DFT results

ωB97M-V//ωB97X-D3(BJ) predicts that the dissociation of gaseous As(SH) into As and SH (remark: not checked against measurements) has a bond dissociation energy at 0 K of 2.50 eV.
ωB97M-V//ωB97X-D3(BJ) predicts that gaseous NH2NHCH2 (remark: not checked against measurements) has an adiabatic electron affinity (anion is a weakly bound complex of fragments) of 1.36 eV.
PBE0-D3(BJ)//ωB97X-D3(BJ) gives gaseous Ni(OMe)2 (name: dimethoxonickel) (remark: not checked against measurements) an IE_v of 9.21 eV, a VEA of 1.03 eV, an EA (adiabatic) of 1.41 eV and a vertical detachment energy (VDE) of the anion of 1.69 eV.
a mean-field microkinetic model on RPBE//rev-vdW-DF2 (worse than guessing on published processes) predicts that thermal atomic layer deposition of CoSi2 from Co2(CO)8 followed by Si2H6 on the Si-terminated CoSi2(111) surface (doses: 10 Pa for 2 s then 100 Pa for 10 s, with 5 s purges) (remark: this model missed its lab check; growth from the precursor alone may be false; the model has no sink for the precursor's carbon, so any that stays limits growth) has a lower bound of the atomic layer deposition temperature window, scanned over 50–400 °C of 300 °C.
r²SCAN+rVV10//rev-vdW-DF2 predicts that Br5 Ta1 [Pnma, No. 62] (remark: not checked against measurements) has a Δ_fH at T = 298 K, harmonic, referenced to Ta(s) + Br2(g) at p(Br2) = 1 bar of -1.291 eV per atom.
ωB97X-D3(BJ) predicts that the HfI4 + Si2H6 → Hf(SiH3)I3 + SiH3I silylation transition state in the gas phase (singlet PES) has a length of the forming Si–I bond of 2.53 angstrom and a Mayer bond order (MBO) of the Si–I bond being formed of 0.87.
r²SCAN + Landauer transport predicts that CsCl-type NiAl(110) / 6.9 F atoms nm⁻² / CsCl-type NiAl(110) (stacking from bottom to top, close-packed rows parallel) (remark: this method missed its lab check on sharp joins of pure metals; an idealized interface; a lower structure may exist) has a specific resistance of 1.08 fΩ m², an average probability of electron reflection of 52.5 % and a Landauer conductance per unit area of 0.4874 ×10¹⁵ S/m².
HSE06 on r²SCAN geometries gives an O atom (bonded to 1 In and 2 Ga; 2.66 Å from the defect) at interstitial H (charge -1; as H on metal; nearest metals Ga at 1.6 Å, In at 2.0 Å, Ga at 2.9 Å, Ga at 3.1 Å and Ga at 3.1 Å) in low-density amorphous structure of InGaZnO4 at 5.24 grams per cubic centimetre (remark: such values missed their lab check; a learned potential made the glass; usually not the lowest form at this charge) a C_Q(¹⁷O) of 5.61 MHz.
DFT (r2SCAN) gives a Ga atom (bonded to 4 O; 2.77 Å from the defect) at interstitial H (charge +1; as a hydroxyl; nearest metals Zn at 2.4 Å, Ga at 2.4 Å, In at 2.4 Å, Ga at 2.8 Å and In at 2.8 Å) in amorphous In-Ga-Zn oxide (In:Ga:Zn = 1:2:1) (remark: not checked against measurements; a learned potential made the glass; without the cell's charged background, about 0.2 eV higher per unit of positive charge; with the core hole its sign may differ) an initial-state Ga 1s core-level shift (CLS) from the mean Ga binding energy in the defect-free film of -0.25 eV and a Ga 1s binding energy shift without final-state effects, relative to the same atom in the absence of the defect of 0.18 eV.
scalar-relativistic r²SCAN gives an isolated neutral Mo–Au atom pair (lowest state identified, negative values mean the gold end is negative) a dipole at 1.4 Å internuclear separation of -0.62 D, a dipole at 1.5 Å internuclear separation of -2.10 D, a dipole at 1.6 Å internuclear separation of -1.39 D, a dipole at 1.8 Å internuclear separation of -0.95 D, a dipole at 2 Å internuclear separation of -1.20 D and a dipole at 2.2 Å internuclear separation of -1.73 D.
r²SCAN-D4//ωB97X-D3(BJ) predicts that the gas-phase dissociation GeMeF2 → GeF2 + CH3 (remark: not checked against measurements) has a bond dissociation energy at 0 K of 1.02 eV.
ωB97M-V/SMD//B3LYP-D4 with no outer waters gives the reaction [Ag(H2O)5]⁺ + CH2N5⁻ ⇌ [Ag(CH2N5)(H2O)] + 4 H2O in aqueous solution (ligand, in any protonation state: 5-aminotetrazolate) (remark: this method missed its lab check; the method's mean absolute error on like measurements is 8.1 log units; a structure keeps a stray imaginary mode) a decadic logarithm of the complexation constant at 25 °C of 8.5 and a standard Gibbs free energy of reaction at 25 °C of -48.7 kJ mol⁻¹.